First-principles data

## ZrPdGe (Pnma)
r2SCAN results
modulus of rigidity (G): 83 GPa
E-modulus: 212 GPa

## RhCd12As23 (P1), (001) surface
r²SCAN+rVV10 results
surface energy σ: 0.7 J/m2

## Mg2ZnP2 (P3m1)
HSE06 results
theoretical minimum direct band gap: 2.12 eV
mass per unit volume: 3.18 g/cm³
decomposition energy (negative if stable): 12 meV atom⁻¹

## Ge1 Ti2 Zr1(100) slab (P4$_2$/n)
r2SCAN results
work function: 3.6 eV